formula	space group	case	functional	result
Rb2AuCl	R-3m	(10-10) surface, 8.1 Å film	DFT-HSE06	mean nearest-neighbour (NN) spacing 3.176 Å; distance between the top and bottom atomic planes of the slab 9.672 Å; shortest nearest-neighbor distance 2.873 Å
Ta5W4Al(101) slab	P4/mmm	9.6 Å thick layer	DFT-r2SCAN	mean nearest-neighbour (NN) spacing 2.694 Å; distance between the top and bottom atomic planes of the slab 8.818 Å; shortest nearest-neighbor distance 2.570 Å
Tl3AsSe3	R3m	(11-20) surface, 4.9 Å film	DFT-r2SCAN	mean nearest-neighbour (NN) spacing 2.659 Å; distance between the top and bottom atomic planes of the slab 5.266 Å; shortest nearest-neighbor distance 2.389 Å
TiNb3CN3(11-20) slab	R3m	4.6 Å thick layer	DFT-PBEsol	mean nearest-neighbour (NN) spacing 2.084 Å; distance between the top and bottom atomic planes of the slab 3.206 Å; shortest nearest-neighbor distance 1.980 Å
V5Al3(100) slab	I-4m2	7.4 Å thick layer	DFT-r2SCAN	mean nearest-neighbour (NN) spacing 2.567 Å; distance between the top and bottom atomic planes of the slab 5.934 Å; shortest nearest-neighbor distance 2.449 Å
Rh2Ge	-	film with its surfaces parallel to the (100) planes, thickness ≈ 11 Å, Au substituted for the outermost Rh	DFT-PBEsol	mean nearest-neighbour (NN) spacing 2.481 Å; geometric thickness (center to center of the outermost atoms) 10.32 Å; substituent–host nearest-neighbor distance in the film 2.615 Å
Au (gold)	R-3m	(0001)-oriented surface, 14.3 Å thick layer	DFT-r2SCAN	mean nearest-neighbour (NN) spacing 2.890 Å; distance between the top and bottom atomic planes of the slab 12.10 Å; shortest nearest-neighbor distance 2.890 Å
Rb2AuCuTe2(100) slab	C2/m	8.0 Å thick layer	DFT-HSE06	mean nearest-neighbour (NN) spacing 2.916 Å; distance between the top and bottom atomic planes of the slab 4.388 Å; shortest nearest-neighbor distance 2.479 Å
InSn	I41/amd	(110) surface, 8.6 Å film	DFT-r2SCAN	mean nearest-neighbour (NN) spacing 3.152 Å; distance between the top and bottom atomic planes of the slab 6.769 Å; shortest nearest-neighbor distance 3.107 Å
Hf2ZrIn3	-	(010) film, about 13 Å thick ({110} on the underlying tetragonal axes), with Sn for the outermost In	DFT-PBEsol	mean nearest-neighbour (NN) spacing 3.082 Å; geometric thickness (center to center of the outermost atoms) 11.22 Å; substituent–host nearest-neighbor distance in the film 3.100 Å
Cd4HgS4Te(100) slab	Imm2	8.5 Å thick layer	DFT-HSE06	mean nearest-neighbour (NN) spacing 2.525 Å; distance between the top and bottom atomic planes of the slab 7.021 Å; shortest nearest-neighbor distance 2.478 Å
ordered HfS0.5Se1.5	Pmn21	two-dimensional (2D) nanosheet, 3L	HSE06+D3	mean nearest-neighbour (NN) spacing 2.596 Å; geometric thickness (center to center of the outermost atoms) 15.96 Å; mean layer spacing 6.399 Å
Zr3NbPd2(101) slab	P4/mmm	12.7 Å thick layer	DFT-r2SCAN	mean nearest-neighbour (NN) spacing 2.835 Å; distance between the top and bottom atomic planes of the slab 11.41 Å; shortest nearest-neighbor distance 2.721 Å
Fe2IrRh6	C2/m	(100) surface, 12.4 Å film	DFT-PBEsol	mean nearest-neighbour (NN) spacing 2.599 Å; distance between the top and bottom atomic planes of the slab 10.78 Å; shortest nearest-neighbor distance 2.554 Å
CaCo2B2N(100) slab	I4/mmm	3.4 Å thick layer	DFT-r2SCAN	mean nearest-neighbour (NN) spacing 1.786 Å; distance between the top and bottom atomic planes of the slab 2.015 Å; shortest nearest-neighbor distance 1.363 Å
AgAlO2	Pna21	(100) surface, 10.7 Å film	DFT-HSE06	mean nearest-neighbour (NN) spacing 1.853 Å; distance between the top and bottom atomic planes of the slab 9.503 Å; shortest nearest-neighbor distance 1.687 Å
InAl2(11-20) slab	P-3m1	4.5 Å thick layer	DFT-r2SCAN	mean nearest-neighbour (NN) spacing 2.892 Å; distance between the top and bottom atomic planes of the slab 3.614 Å; shortest nearest-neighbor distance 2.724 Å
BaCdOPo	P63mc	(11-20) surface, 11.1 Å film	DFT-HSE06	mean nearest-neighbour (NN) spacing 2.380 Å; distance between the top and bottom atomic planes of the slab 10.14 Å; shortest nearest-neighbor distance 2.080 Å
Sc3Hf2N4	C2/m	(001) surface, 13.4 Å film	DFT-r2SCAN	mean nearest-neighbour (NN) spacing 2.168 Å; distance between the top and bottom atomic planes of the slab 11.85 Å; shortest nearest-neighbor distance 2.047 Å
MoRh2Al(110) slab	P4/mmm	6.0 Å thick layer	DFT-r2SCAN	mean nearest-neighbour (NN) spacing 2.547 Å; distance between the top and bottom atomic planes of the slab 4.429 Å; shortest nearest-neighbor distance 2.506 Å
Ba2AuCu(110) slab	Amm2	9.7 Å thick layer	DFT-r2SCAN	mean nearest-neighbour (NN) spacing 2.955 Å; distance between the top and bottom atomic planes of the slab 8.210 Å; shortest nearest-neighbor distance 2.653 Å
Mo3Co2NiSi3(11-20) slab	P3m1	5.7 Å thick layer	DFT-r2SCAN	mean nearest-neighbour (NN) spacing 2.298 Å; distance between the top and bottom atomic planes of the slab 4.056 Å; shortest nearest-neighbor distance 2.202 Å
TaCo6Al5(010) slab	Cmmm	12.2 Å thick layer	DFT-PBEsol	mean nearest-neighbour (NN) spacing 2.433 Å; distance between the top and bottom atomic planes of the slab 10.38 Å; shortest nearest-neighbor distance 2.385 Å
Ti5Te(100) slab	Cmmm	8.1 Å thick layer	DFT-r2SCAN	mean nearest-neighbour (NN) spacing 2.752 Å; distance between the top and bottom atomic planes of the slab 6.378 Å; shortest nearest-neighbor distance 2.701 Å